First-principles data

Compound  Symmetry  Theory  Energy of formation [eV/atom]
K₆MgTa₂(PO₄)₆  R3̄, No. 148  r²SCAN+rVV10  -2.7